Formula; Symmetry; Method; Formation energy [eV/atom]
HSeZn; C2/m; r2SCAN+rVV10; -0.45
Rb3RhO3; Cmcm; DFT-r2SCAN; -1.22
BiO6TeY; P-31c; DFT-r2SCAN; -1.93
YPt2Zn4 intermetallic; P42/mnm; DFT-r2SCAN; -0.72
La2PdS3; C2/c; r2SCAN+rVV10; -2.02
Bi2GeSe4; R-3m; r2SCAN+rVV10; -0.36
sodium thorium fluoride (Na3ThF7); Cm; DFT-r2SCAN; -3.62
BaCuZn2F8; P-1; r2SCAN+U; -2.75